DFT results

compound	symmetry	system	functional	transition level ε(+/0) measured from the VBM [eV]	transition level ε(+/0) measured down from the CBM [eV]
tetragonal Ge1 In2 Se1	I-42d	hydrogen at an interstitial site (H_i)	HSE	0.49	0.00